tetragonal HgCoC4N4S4 (space group I-4, tetragonal), substitutional boron on the carbon site, x_B = 12.5%
functional: HSE06
remark: doubtful
theoretical widest gap in the density of states around E_F: 1.563 eV

Cd4ZnSe2Te3 (space group Imm2)
functional: HSE06
mean atomic volume: 31.4 A^3/atom

tetragonal MnRh2Al3(110) surface (space group P4/mmm, tetragonal), slab thickness = 8.3 Å
functional: BLYP
DOS within ~0.2 eV of E_F: 0.443 states/eV per atom
spin polarization near E_F: -14.54 %
largest single-site spin moment (m_max): 2.883 μ_B

Al6AsSb5 (space group C2), Sn substituting for Sb (site 2 of 3), 1 in 20
functional: LDA
remark: doubtful: it includes the strain energy of another functional's geometry
energy of substitution: 1.15 eV

tetragonal RhSn2 (space group I4/mcm, tetragonal), substitutional gallium on the tin site, 1 out of 16
functional: r2SCAN+rVV10+SOC
remark: doubtful: it includes the strain energy of another functional's geometry
energy of substitution: 0.04 eV

trigonal Pb3Sn3SSe5 (space group P3m1, trigonal), neutral tin-on-selenium antisite defect (site 2 of 5), 36-atom supercell
functional: r²SCAN
average outward breathing displacement of the defect's nearest neighbours: -0.003 angstrom
maximum change in position of a host atom: 0.070 angstrom

orthorhombic Y2InN (space group Cmcm, orthorhombic)
functional: HSE06
DOS within ~0.2 eV of E_F: 0.597 states/eV per atom

tetragonal Ta2Ru3Co3 (space group P4mm, tetragonal)
functional: PBEsol
DOS within ~0.4 eV of E_F: 1.112 states/eV per atom

Pd2CuAl (space group I4/mmm), (100) surface, 10.0 Å film
functional: PBEsol
surface energy σ: 1.85 J/m^2

tetragonal Cu2ZnSnSe4 (space group I-42m, tetragonal)
functional: HSE06
theoretical widest gap in the density of states around E_F: 0.703 eV
theoretical HOMO-LUMO energy gap ΔE_HL: 0.703 eV
measured: Cu2ZnSnSe4 (kesterite): band gap = 1.0 eV (direct)

monoclinic Sc3Te4(110) surface (space group C2/m, monoclinic), slab thickness = 7.8 Å
functional: PBEsol
E_vac − E_F: 4.20 eV

4H-NbSe2 (space group P-6m2, hexagonal)
functional: rVV10
DOS within ~0.4 eV of E_F: 0.756 states/eV per atom

monoclinic Ta6WC7 (space group C2/m, monoclinic)
functional: PBEsol
mean atomic volume: 10.8 A^3/atom

tetragonal Ru2RhPt (space group P4mm, tetragonal), neutral ruthenium vacancy (next to 4 Rh and 8 Ru), 32-atom supercell
functional: vdW-DF-cx
DOS within ~0.4 eV of E_F: 1.191 states/eV per atom

SrH2O2 (space group Pnma), Pb substituting for Sr, 1 in 8
functional: r²SCAN
energy of substitution: 4.51 eV

trigonal Co5Ag2Cu (space group P3m1, trigonal)
functional: PBEsol+DMFT
long-time d-shell moment in the paramagnet (maximum over sites): 1.390 μ_B
largest instantaneous d-shell moment m_inst: 1.793 μ_B